r²SCAN+rVV10 gives a surface Ru atom (bonded to 3 H and 9 Ru, and to Hf of the adsorbate; level with the adsorbate-free surface's top heavy atom) beside reacted Hf(OEt)4 (turned into C8H21HfO4 (with H from the slab, on Ru)) on Ru(0001) with 1 ML of H in fcc sites (coverage 0.63 per nm²) (remark: other products may be lower) a smallest bond length d(Ru–H) of 1.89 angstrom, a longest Ru-H bond distance of 1.96 angstrom, a shortest Ru–Ru bond of 2.61 angstrom, a largest bond length d(Ru–Ru) of 2.72 angstrom and a Ru–Hf bond length to the adsorbate of 3.46 angstrom.

r²SCAN + harmonic transition-state theory predicts that a near-interface Ga dangling bond backed by three N, SiO2 on the polar faces of Al0.25Ga0.75N (0.6 Å into the Al0.25Ga0.75N from interface 1, the metal face, (0001), of Al0.25Ga0.75N against SiO2, total charge 0, reaction: Ga-F + H2O → Ga-OH + HF) (remark: one path at one site in one model; only H's modes are counted, with one too many at the saddle; no tunnelling; not checked against measurements) has a hydrogen/deuterium rate ratio of the forward reaction at 125 °C of 1.1 and a hydrogen/deuterium rate ratio of the forward reaction at 400 °C of 1.0.